Calculated properties

MoTiSeTe₃ (space group P-1, #2) by r2SCAN+rVV10 → density of states within about 0.4 eV of the Fermi energy 0.586 states/eV per atom
Ru₂Cr (space group P6₃/mmc, #194), (10-10) facet, 10.7 Å film by DFT (PBEsol) → average nearest-neighbor distance 2.406 angstrom, film thickness t from the outermost nuclear positions 9.368 angstrom, minimum atomic pair distance r_min 2.232 angstrom
alpha-silver gallate, germanium incorporated on the oxygen sublattice, 1 in 14 by HSE06 hybrid DFT (remark: doubtful: it includes the strain energy of another functional's geometry) → substitution energy E_sub 7.02 eV
V5Al4 (space group I4/mmm), Nb substituting for V (next to 6 Al and 6 V), 1 in 15 by r2SCAN meta-GGA → cell length a 8.706 angstrom, length of lattice vector c 3.401 angstrom, average distance from the impurity site to the 12 nearest atoms 2.764 angstrom, change in average atomic volume 1.567 %
TiP2O6F2 (space group P-3), Si substituting for P, 1 in 6 by r2SCAN+rVV10 (remark: doubtful: the moment doesn't fit the electron count, so bands are partly filled on this k-mesh) → total spin moment ms of the cell 0.562 μB, highest spin magnetic moment among all atomic sites 0.034 μB
thortveitite-type cobalt(II) pyrophosphate by r2SCAN+rVV10 → highest spin magnetic moment among all atomic sites 2.716 μB
BiPd₃Ca (space group Imma, #74), neutral antisite bismuth on the calcium sublattice, 30-atom cell by r2SCAN+SOC → density of states within about 0.4 eV of the Fermi energy 0.441 states/eV per atom
AgAu₃Cs₄ (space group Pmm2, #25), palladium incorporated on the silver sublattice, 1 in 4 by r2SCAN meta-GGA → cell length a 5.000 angstrom, unit-cell edge length b 5.121 angstrom, length of lattice vector c 12.76 angstrom, average distance from the impurity site to the 2 nearest atoms 2.672 angstrom, change in average atomic volume -0.497 %